| Formula | Space group | System | Theory | Remark | Result | experiment |
|---|---|---|---|---|---|---|
| CuZr2Hf | P4/mmm | (001) plane strained biaxially by +0.8% | r2SCAN | - | lattice parameter along the a axis 3.196 Å; cell parameter along the c axis 7.877 Å; density 8.758 g/cm^3; ⟨dNN⟩ 2.930 Å; shortest bond length from Cu to its first coordination sphere 2.858 Å; longest Cu–neighbour distance in the first coordination sphere 3.196 Å | - |
| Zn3MnO4 | P-43m | - | HSE06 | - | net magnetic moment μ 0.6 μB/atom | - |
| Ga3ZnTi2 | R-3m | - | vdW-DF2 | - | DOS within ~0.2 eV of EF 0.698 states/eV per atom | - |
| GaHfCo2 | P4/mmm | - | HSE06 | - | atomic volume 13 Å3/atom | - |
| Hg3CdMgS5 | R3m | (10-10) plane strained biaxially by -4.5% | M06-2X | - | calculated lowest direct bandgap 3.418 eV | - |
| SrCd4Se2S3 | Immm | - | PBEsol | - | Hill-averaged shear modulus GH 31.47 GPa; VRH Young's modulus 81.95 GPa; ν (Hill average) 0.302; polycrystalline longitudinal sound velocity 4.313 km s⁻¹; transverse sound velocity vt of the polycrystalline aggregate 2.297 km s⁻¹ | - |
| CaCdAsCl | R-3m | - | rVV10 | without LO-TO splitting | highest phonon wavenumber at q = 0 (without LO–TO splitting) 229 1/cm | - |
| PdCaP2O6 | R3 | - | WC | - | calculated VBM–CBM gap 0.5 eV | - |
| 2H-AlAuO2 | - | - | PET-OMAD-S (machine-learned potential) | - | Hill-averaged shear modulus GH 81.44 GPa; VRH Young's modulus 213.2 GPa; C11 309.5 GPa; C12 97.72 GPa; C13 102.6 GPa; C33 483.1 GPa | - |
| AuRhSc2 | P4/mmm | - | r²SCAN-L | - | DOS within ~0.2 eV of EF 0.707 states/eV per atom; avg. Fermi velocity vF 4.719 10⁵ m/s | - |
| Nb2Ni | P63/mmc | - | MACE-MPA-0 (machine-learned potential) | - | Hill-averaged shear modulus GH 41.67 GPa; VRH Young's modulus 115.7 GPa; ν (Hill average) 0.388; polycrystalline longitudinal sound velocity 5.149 km s⁻¹; transverse sound velocity vt of the polycrystalline aggregate 2.205 km s⁻¹; Debye characteristic temperature from elastic data 295.7 K | - |
| CdZn3Hg2S5Se | Cm | +3.6% biaxial strain in the (001) plane, other dimensions held | r²SCANh+SOC | - | calculated lowest direct bandgap 1.266 eV; strain energy 26.67 meV atom⁻¹; average in-plane stress (tensile positive) 4.818 GPa | - |
| AlGeS2 | R-3m | - | HSE06 | - | DOS within ~0.2 eV of EF 0.165 states/eV per atom; avg. Fermi velocity vF 8.432 10⁵ m/s | - |
| antifluorite Li2O | - | [001]–[110] shear strain: +2.25% | DSH | - | calculated VBM–CBM gap 8.9 eV | unstrained Li2O (Fm-3m): band gap 8.0 eV (single crystal) |
| VSiC2 | Pmn2_1 | - | HSE06 | doubtful: a missing or small moment may come from starting with too little spin, or none | DOS within ~0.2 eV of EF 0.296 states/eV per atom | - |
| NaCa2PO | P4/mmm | - | mBEEF | - | E_f -1.8 eV per atom | - |